Calculated properties

crystal & symmetry & theory & static dielectric constant \\
\hline
TaCsOBr₂Cl₂ & C2 & PBEsol & 8.7 \\
CsRbNa$_2$Se$_2$ & No. 99 & PBEsol & 9.1 \\
Li$_2$AgSbS$_4$ & No. 121 & r2SCAN & 7.8 \\
AlBeSiPN₂ & Cc & r2SCAN & 11.0 \\